Calculated properties

Calculations on HfCo6Ge3Si3 [P-6m2] with r2SCAN meta-GGA yield an enthalpy of formation of -0.35 eV atom⁻¹.

With DFT (PBE), we obtain for cubic CaLaBi2O6 (calcium lanthanum bismuth oxide) [Fm-3m] (remark: doubtful) a DOS within ~0.2 eV of E_F of 0.491 states/eV per atom.

With HSE06@PBE, we obtain for orthorhombic Na2AuP (sodium gold phosphide) [Cmcm] (-0.5% uniaxial strain along [001]) a calculated bandgap energy of 0.81 eV.

With revTPSS, we obtain for monoclinic intermetallic NiCu [C2/m] (remark: doubtful: it includes the strain energy of another functional's geometry) an enthalpy of formation of 0.05 eV atom⁻¹.

With DFT (PBE), we obtain for a sheet of Sb4S3Se3 (+2% biaxial strain in its plane) an energy difference ΔE with respect to the unstrained lattice of 2.840 meV atom⁻¹ and an average in-plane stress σ_2D (+ tensile, − compressive) of 0.707 N/m.

With DFT (PBE), we obtain for cubic CsBaI3 (cesium barium iodide) [Pm-3m] a V/N of 61.7 Å^3/atom.

With PET-OMat-S (machine-learned potential), we obtain for SnGe3O8 [Cmmm] (-1.2% uniaxial strain along [010]) an energy difference ΔE with respect to the unstrained lattice of 1.746 meV atom⁻¹ and a longitudinal stress in uniaxial tension (+) or compression (−) of -4.490 GPa.

With PET-OMat-S (machine-learned potential), we obtain for Ni3Sn2Sb2 [C2/m] (+2% biaxial strain in the (001) plane, other dimensions held) an energy difference ΔE with respect to the unstrained lattice of 9.056 meV atom⁻¹ and an average in-plane normal stress (+ tensile, − compressive) of 3.735 GPa.